Simulation summary

We ran r2SCAN meta-GGA on sigma-5 (210)[001] symmetric tilt grain boundary in fcc Cu with Zn impurity (segregation site: most compressed Cu, boundary area per solute atom = 0.86 nm²) (remark: this method missed its lab check) and found that its impurity segregation energy with respect to the substitutional position in bulk Cu (negative = attractive) is 0.02 eV.
When polar o-HfO2 with 6.25% of the cations replaced by Si (film orientation (001), biaxial strain -3%, one Hf30Si2O64 SQS, switching path: uniform, via Pbcm, oxygen through the cation planes) is calculated with DFT (PBEsol) (remark: not checked against measurements), the energy barrier to polarisation reversal, ΔE_b is 138.7 meV per formula unit, the energy offset of the reversed-polarization state from the starting state, without dopant migration is 0.4 meV per formula unit and the c-axis spontaneous polarization, half the polarization change on switching is 73.1 μC/cm².
We ran one-shot HSE06 on r2SCAN+rVV10 orbitals and geometries on a free-standing (-111) slab of monoclinic (P21/c) HfO2 with 5 cation layers (p(1×2) cell, clean slab) (remark: not checked against measurements; the k-mesh can miss a band edge) and found that its bulk-referenced electron affinity (average of the two surfaces) is 2.27 eV.
We ran r2SCAN+rVV10 on a free-standing (101)-oriented anatase TiO2 film (I41/amd, 5 cation layers thick) (bare surfaces) (remark: the same calculation in HSE06 missed its lab check; the k-mesh can miss a band edge) and found that its ionization energy (IE) from the bulk VBM to the mean vacuum level of the two faces is 7.74 eV.
We ran RPBE on the twin boundary on (32-54) in hcp Ru (remark: not checked against measurements) and found that its W_sep (work of separation) is 3.99 J m-2.
We ran r2SCAN+rVV10 on a surface Mo atom (bonded to H and 10 Mo; level with the adsorbate-free surface's top heavy atom; one of 4 alike) beside reacted H2S (split into S (on Mo) and 2 × H (on Mo)) on pristine Mo(110) (coverage 0.89 × 10¹⁴ cm⁻²) (remark: other products may be lower) and found that its d_Mo-H is 1.92 angstrom, its shortest Mo-Mo bond distance is 2.64 angstrom and its length of the longest molybdenum–molybdenum bond is 3.14 angstrom.
When the recoil ejection of N from the surface of bare β-Si3N4(10-10) (T = 0 K, cell area A = 1.32 nm², outward recoil ⊥ surface, outermost N bound to 2 substrate Si atoms) is calculated with r2SCAN meta-GGA (remark: not checked against measurements), the rigid dissociation energy for loss of neutral N (no atoms relaxed) is 7.93 eV.
When an In atom (bonded to 5 O; 3.91 Å from the defect) at an O vacancy (charge +2; the missing O was bonded to 3 In; nearest metals In at 2.3 Å, In at 2.5 Å, In at 2.7 Å, Ga at 3.2 Å and Ga at 3.6 Å) in reduced-density amorphous InGaZnO4 (ρ = 4.75 g cm⁻³) is calculated with r2SCAN meta-GGA (remark: not checked against measurements; a learned potential made the glass; without the cell's charged background, about 0.2 eV higher per unit of positive charge; with the core hole its sign may differ), the In 1s binding energy shift without final-state effects, relative to the In average in the defect-free film is 0.86 eV and the initial-state chemical shift of the In 1s XPS binding energy from the same atom's defect-free value is 0.78 eV.